Calculated properties

- Mg₆Pt₂Ag (P-3m1, #164): MACE-MPA-0 (machine-learned potential) bulk modulus 70 GPa
- 2H delafossite InAgO₂: GGA-PBEsol bulk modulus 124 GPa